Simulation summary

Calculations on Fe2AsSb [#38] (+2% biaxial strain in the (001) plane) with PET-OMat-S (machine-learned potential) yield an energy relative to the unstrained cell of 7.123 meV/atom and a mean in-plane stress, positive in tension of 3.589 GPa.
Calculations on an atomically thin sheet of HfSTe (+2.4% biaxial strain in its plane) with DFT (PBEsol) yield an energy relative to the unstrained cell of 9.617 meV/atom, a mean in-plane stress, positive in tension of 1.655 N/m and a density of states within about 0.2 eV of the Fermi level of 0.140 states/eV per atom.